Computed values

Formula, Symmetry, Functional, Result, experiment
trigonal CeLi₂Br₆, P3̄1m, HSE06, theoretical smallest direct gap 2.64 eV, -
orthorhombic ScCaLiN₂, Cmc2₁, r2SCAN+rVV10, ΔE_f -1.24 eV atom⁻¹, -
rhombohedral GaBr₃Cl₆, R3̄, rev-vdW-DF2, ΔE_f -0.53 eV atom⁻¹, -
Hg3(SO4)S2, R3m, rev-vdW-DF2, ΔE_f -0.62 eV atom⁻¹, -
tetragonal Ir₂MgB₂, P4/nmm, r2SCAN, mass density 11.70 g cm⁻³; energy above the lowest-energy combination of other phases 123 meV atom⁻¹; crystal binding energy relative to isolated atoms 6.04 eV atom⁻¹; Fermi-level density of states 0.21 per eV per atom, -
monoclinic CdBeSi₂As₄, Pc, r2SCAN, electronic dielectric constant 10.42, -
hexagonal barium metatitanate, P6₃mc, r2SCAN, ΔE_f -3.38 eV atom⁻¹, BaTiO3 (P4mm): formation enthalpy = -1659.8 kJ/mol (298 K)
cubic SnIrMg, F4̄3m, r2SCAN, "direction-averaged CLTE at room temperature (full QHA with r2SCAN) 9.7 ×10⁻⁶ K⁻¹; proportion of the positive part of the thermal expansion coefficient α at room temperature cancelled by phonons with Grüneisen parameter γ < 0, from the r2SCAN functional 0.0 %", -